Calculated properties

compound & space group & case & theory & remark & substitution energy [eV] \\
\hline
Bi4Ta2O11 & P-1 & Cd substitutional on Bi (site 3 of 4), substituted fraction x = 1/8 & MACE-MPA-0 (machine-learned potential) & - & 0.81 \\
La8Rh3Co & R-3m & Zr substitutional on La (next to 3 Rh), substituted fraction x = 1/16 & DFT-HSE06 & - & 0.96 \\
Hf4Co7Ge6 & Im-3m & Nb substitutional on Co (6-fold site), substituted fraction x = 1/14 & DFT (LDA) & doubtful: it includes the strain energy of another functional's geometry & 0.86 \\
Ti8SiC3 & R-3m & Ta substitutional on Ti (3-fold site), substituted fraction x = 1/16 & MS-B86bl & doubtful: it includes the strain energy of another functional's geometry & 0.38 \\
2H-barium nickelate & P6_3/mmc & Rh substitutional on Ni, substituted fraction x = 1/6 & DFT-HSE06 & - & 0.52 \\
Ti3NTe & Cmcm & W substituting for Ti (site 2 of 2), 1 in 18 & DFT-HSE06 & - & 2.09 \\
MgMnIn4Se8 & R3m & Bi substitutional on Se (next to 3 In and 1 Mg), substituted fraction x = 1/16 & r2SCAN+rVV10 & not the ground state; doubtful: it includes the strain energy of another functional's geometry & 2.64 \\
Ga4Al2P3Sb3 & P3m1 & Sn substitutional on Ga (site 4 of 4), substituted fraction x = 1/12 & mBEEF & doubtful: it includes the strain energy of another functional's geometry & 1.03 \\
CdHg2SSe2 & Cm & Cl substituting for S, 1 in 6 & DFT-HSE06 & - & 0.04 \\
In8P3As5 & P3m1 & Hg substitutional on In (site 3 of 8), substituted fraction x = 1/24 & DFT (LDA) & doubtful: it includes the strain energy of another functional's geometry & 1.13 \\
Ti5Te4 & I4/m & Cl substitutional on Te, substituted fraction x = 1/12 & DFT-HSE06 & doubtful: it includes the strain energy of another functional's geometry & 0.41 \\
TiSn2PtSe8 & P3m1 & In substituting for Sn (site 1 of 2), 1 in 6 & TM & doubtful: it includes the strain energy of another functional's geometry & 0.42 \\
MgLaAgIn & F-43m & Cd substituting for In, 1 in 8 & r2SCAN+SOC & doubtful: it includes the strain energy of another functional's geometry & 0.24 \\
NaMgSb & P4/nmm & Te substitutional on Sb, substituted fraction x = 1/16 & DFT (LDA) & doubtful: it includes the strain energy of another functional's geometry & -0.16 \\
Ti2CrZn & P4/mmm & Ta substitutional on Ti, substituted fraction x = 1/16 & OFR2 & doubtful: it includes the strain energy of another functional's geometry & 0.18 \\
ZrNi2Si2 & I4/mmm & Zn substitutional on Ni, substituted fraction x = 1/10 & DFT-r2SCAN & - & 1.15 \\
In6AlP6As & R3m & Zn substitutional on In (site 1 of 6), substituted fraction x = 1/18 & DFT-PBEsol & doubtful: it relaxed to a cell whose proportions differ from the given one's by over 8% & 0.47 \\
SrMg3Cu8 & P3m1 & Mn substitutional on Mg (next to 12 Cu and 4 Mg), substituted fraction x = 1/9 & DFT-PBEsol & - & 1.18 \\
SrRuSi3 & I4mm & As substituting for Si (4-fold site), 1 in 27 & AM05 & doubtful: it includes the strain energy of another functional's geometry & -0.10 \\
wolframite-type scandium tantalate & - & Ge substitutional on Sc, substituted fraction x = 1/4 & DFT-HSE06 & doubtful: it includes the strain energy of another functional's geometry & 7.86 \\
Sr2AlNbO6 & Fm-3m & Re substituting for Nb, 1 in 4 & DFT-r2SCAN & doubtful: two programs disagree under PBEsol & 5.68 \\
HfZr4TiN6 & P3m1 & Se substitutional on N (site 1 of 6), substituted fraction x = 1/18 & DFT-HSE06 & - & 3.33 \\
In4AsSb3 & P-1 & P substitutional on As, substituted fraction x = 1/4 & DFT-PBEsol & - & 0.11 \\
Ti6Ir7Al16 & Fm-3m & Mn substituting for Ir (site 1 of 2), 1 in 7 & DFT-r2SCAN & - & 2.72 \\